Simulation summary

| Formula | Space group | Case | Method | E_surf [J/m²] |
|---|---|---|---|---|
| trigonal Mg4HgCd4S9 | P3m1, #156 | (11-21) facet | r²SCAN | 0.56 |